Calculated properties

crystal & symmetry & case & method & remark & result \\
\hline
As$_2$K$_3$Na$_2$Rb & P3m1, no. 156 & neutral sodium vacancy (site 2 of 2), supercell size: 32 atoms & r2SCAN & - & total magnetic moment per cell 1 μB; largest local magnetic moment (spin contribution) 0.230 μB \\
low-pressure magnesium boron nitride & - & germanium-for-boron substitution, 25% Ge doping & TASK & - & total magnetic moment per cell 1.048 μB; largest local magnetic moment (spin contribution) 0.195 μB \\
zinc orthotitanate (Zn$_2$TiO$_4$) & Fd$\bar{3}$m, no. 227 & neutral titanium vacancy, supercell size: 28 atoms & r2SCAN+rVV10 & - & total magnetic moment per cell 4 μB; largest local magnetic moment (spin contribution) 0.695 μB \\
K$_2$SeSnTe & P$\bar{1}$, no. 2 & arsenic-for-selenium substitution, 1 out of 6 & r2SCAN & doubtful: the moment doesn't fit the electron count, so bands are partly filled on this k-mesh & total magnetic moment per cell 0.833 μB; largest local magnetic moment (spin contribution) 0.090 μB \\
Na3NiF6 & P21/c & Cl substituting for F (site 2 of 3), 1 in 24 & BEEF-vdW & - & total magnetic moment per cell 3.999 μB; largest local magnetic moment (spin contribution) 0.778 μB \\
Al$_4$CN$_2$O & I$\bar{4}$2m, no. 121 & neutral carbon vacancy, supercell size: 40 atoms & PBEsol & - & total magnetic moment per cell 2 μB; largest local magnetic moment (spin contribution) 0.067 μB \\
VWMoMn & F-43m & Ti substituting for V, 1 in 8 & mBEEF & doubtful: the moment doesn't fit the electron count, so bands are partly filled on this k-mesh & total magnetic moment per cell 4.317 μB; largest local magnetic moment (spin contribution) 2.591 μB \\
CaWO4 & I41/a & Hf substituting for Ca, 25% Hf & r2SCAN & doubtful: the moment doesn't fit the electron count, so bands are partly filled on this k-mesh & total magnetic moment per cell 1.111 μB; largest local magnetic moment (spin contribution) 0.492 μB \\
CdS$_2$Se$_2$Zn$_3$ & Amm2, no. 38 & arsenic-for-sulfur substitution (next to 2 Cd and 2 Zn), 25% As doping & PBEsol+D3(BJ) & doubtful & total magnetic moment per cell 0.054 μB; largest local magnetic moment (spin contribution) 0.024 μB \\
Al$_2$GaInN$_4$ & I$\bar{4}$2m, no. 121 & neutral indium vacancy, supercell size: 40 atoms & LDA & - & total magnetic moment per cell 3 μB; largest local magnetic moment (spin contribution) 0.668 μB \\
F$_{11}$Hf$_2$NaV & C2/m, no. 12 & bromine-for-fluorine substitution (site 1 of 5), 1 out of 22 & r2SCAN+D3(BJ) & - & total magnetic moment per cell 6 μB; largest local magnetic moment (spin contribution) 2.429 μB \\
AcLaRb$_2$S$_4$ & P2/m, no. 10 & phosphorus-for-sulfur substitution (next to 2 Ac, 1 La and 3 Rb), 1 out of 16 & r2SCAN & - & total magnetic moment per cell 1 μB \\
Bi2FeAlO6 & R-3 & Co substituting for Fe, 1 in 4 & r2SCAN+rVV10 & not the ground state & total magnetic moment per cell 19 μB; largest local magnetic moment (spin contribution) 4.059 μB \\
Ag$_3$NO$_3$Se & R3c, no. 161 & tin-for-selenium substitution, 1 out of 4 & r2SCAN & doubtful & total magnetic moment per cell 2 μB \\
BaCaC2O6 & P21/m & P substituting for O (site 4 of 4), 1 in 24 & TASK & - & total magnetic moment per cell 1.018 μB; largest local magnetic moment (spin contribution) 0.395 μB \\
Li$_2$N$_2$Ti & P$\bar{3}$m1, no. 164 & neutral hydrogen interstitial, supercell size: 45 atoms & mBJ & - & total magnetic moment per cell 1 μB; largest local magnetic moment (spin contribution) 0.321 μB \\
lanthanum tantalate (LaTaO$_4$) & Cmc2$_1$, no. 36 & carbon-for-oxygen substitution (site 1 of 4), 12.5% C doping & TASK & - & total magnetic moment per cell 2 μB; largest local magnetic moment (spin contribution) 0.831 μB \\
Cu$_2$KNbSe$_4$ & Pm, no. 6 & arsenic-for-selenium substitution (next to 1 Cu and 1 Nb), 1 out of 16 & PBEsol & doubtful & total magnetic moment per cell 0.250 μB; largest local magnetic moment (spin contribution) 0.066 μB \\
Ruddlesden-Popper F$_7$K$_3$Ni$_2$ & - & barium-for-potassium substitution (9-fold site), 1 out of 6 & MVS & not the ground state & total magnetic moment per cell 7 μB; largest local magnetic moment (spin contribution) 1.664 μB \\
In2GaSe2S & P3m1 & Br substituting for Se (site 2 of 4), 1 in 16 & HLE17 & doubtful & total magnetic moment per cell 0.992 μB \\
GaIn$_2$Se$_2$Te & - & neutral indium vacancy (site 1 of 4) in a sheet, supercell size: 36 atoms & r2SCAN & - & total magnetic moment per cell 1 μB; largest local magnetic moment (spin contribution) 0.210 μB \\
MgHfTi2O7 & C2 & neutral Ti interstitial, 33-atom cell & r2SCAN & doubtful: the cell isn't fully relaxed & total magnetic moment per cell 4 μB; largest local magnetic moment (spin contribution) 1.093 μB \\
As$_2$CsCu$_2$Rb$_3$ & Pm, no. 6 & neutral rubidium vacancy (next to 4 As, 2 Cs, 4 Cu and 5 Rb), supercell size: 32 atoms & LDA & doubtful: the moment doesn't fit the electron count, so bands are partly filled on this k-mesh & total magnetic moment per cell 0.887 μB; largest local magnetic moment (spin contribution) 0.134 μB \\
orthorhombic lanthanum scandate & - & phosphorus-for-oxygen substitution (5-fold site), 8.33% P doping & vdW-DF-cx & - & total magnetic moment per cell 1 μB; largest local magnetic moment (spin contribution) 0.500 μB \\
IrLaO$_6$Sb & P312, no. 149 & neutral oxygen vacancy, supercell size: 27 atoms & HSE12s & - & total magnetic moment per cell 3 μB; largest local magnetic moment (spin contribution) 0.744 μB \\
Co$_3$Cu$_2$ & Cm, no. 8 & neutral nitrogen interstitial, supercell size: 30 atoms & r2SCAN+rVV10 & doubtful & total magnetic moment per cell 32.15 μB \\
SrBi2O6 & P-31m & Ru substituting for Bi, 1 in 6 & TM & - & total magnetic moment per cell 3.001 μB; largest local magnetic moment (spin contribution) 1.790 μB \\
Ca$_2$MnO$_7$V & Cm, no. 8 & neutral oxygen vacancy (site 3 of 5), supercell size: 33 atoms & r2SCAN+rVV10 & - & total magnetic moment per cell 8 μB; largest local magnetic moment (spin contribution) 2.363 μB \\
O$_4$VZr & C2/m, no. 12 & fluorine-for-oxygen substitution (site 2 of 4), 6.25% F doping & r2SCAN+D3(BJ) & - & total magnetic moment per cell 5 μB; largest local magnetic moment (spin contribution) 1.580 μB \\
Cl$_3$Cu$_3$H$_6$O$_6$Y & P$\bar{3}$m1, no. 164 & fluorine-for-chlorine substitution (14-fold site), 1 out of 6 & r2SCAN+D3(BJ) & not the ground state & total magnetic moment per cell 6 μB; largest local magnetic moment (spin contribution) 0.713 μB \\
thortveitite (Sc2Si2O7) & C2/m & Zn substituting for Sc, 1 in 6 & r2SCAN & - & total magnetic moment per cell 1 μB; largest local magnetic moment (spin contribution) 0.158 μB \\
karrooite (magnesium dititanate) & Cmcm, no. 63 & silver-for-magnesium substitution, 1 out of 6 & r2SCAN+rVV10 & - & total magnetic moment per cell 1 μB; largest local magnetic moment (spin contribution) 0.481 μB \\